| Formula | Space group | Case | Method | Remark | Result |
|---|---|---|---|---|---|
| AlGa3Sb2As2 | No. 38 | 1:1 superlattice | GGA-PBEsol | - | volume per atom 25.7 Å³/atom |
| tin disulfide (SnS2) | - | ultrathin sheet, double layer, interlayer rotation 180°, S–S eclipsed across the interface | r²SCAN+D3(BJ) | - | VBM depth below vacuum 7.08 eV |
| MoS2 | - | sheet, two layers, turned 180°, S over Mo | GGA-PBE | - | VBM depth below vacuum 5.43 eV |
| Sn2TeS3 | No. 5 | - | GLLB-SC | - | CBM effective mass 0.39 mₑ |
| MnPtTe2 | Pmma | - | HSE06 hybrid DFT | - | highest spin moment of any atom 4.027 μ_B |
| In2CuAgSe2S2 | No. 81 | 2:2 superlattice | GGA-PBE | - | density 5.142 g/cm3; mean nearest-neighbor separation 2.453 angstrom; a 5.854 angstrom; cell parameter along the c axis 11.74 angstrom; average distance between Se and its 4 nearest neighbours 2.597 angstrom; average distance between S and its 4 nearest neighbours 2.489 angstrom |
| In2ScYN4 | No. 8 | - | r2SCAN meta-GGA | - | a 11.00 angstrom; unit-cell parameter b 3.328 angstrom; cell parameter along the c axis 5.710 angstrom; density 6.757 g/cm3; mean nearest-neighbor separation 2.296 angstrom; lattice angle β of the conventional cell 99.33 deg |
| strontium titanate (SrTiO3) | No. 99 | - | GGA-PBE | doubtful | hole eff. mass (directional harmonic avg.) 1.225 mₑ |